Calculated properties

[DFT (PBEsol)] TbRu2B2 in I4/mmm, no. 139, -1.5% strain applied along the [110] axis: electronic density of states near the Fermi level (within about 0.2 eV) = 1.675 states/eV per atom, DOS spin polarization near EF = -63.15 %, largest local spin magnetic moment μ_spin = 5.963 μB, strain energy per atom = 2.187 meV atom⁻¹, axial stress under uniaxial loading (tensile positive) = -3.266 GPa
[r2SCAN+SOC] Ba2InO4 in I4/mmm, no. 139: electronic density of states near the Fermi level (within about 0.2 eV) = 1.005 states/eV per atom